Computed values

When MoGeSi (I4mm) is calculated with r²SCAN, the ΔHf is -0.26 eV atom⁻¹.
When Sc3RhAu2 (P-3m1) is calculated with GGA-PBEsol, the ΔHf is -0.84 eV atom⁻¹.
We ran GGA-PBEsol on CsNa3Cl4 (Pm-3m) and found that its ΔHf is -1.72 eV atom⁻¹.
When Sr6SnPbO2 (Fm-3m) is calculated with r²SCAN (remark: doubtful: it includes the strain energy of another functional's geometry), the ΔHf is -1.68 eV atom⁻¹.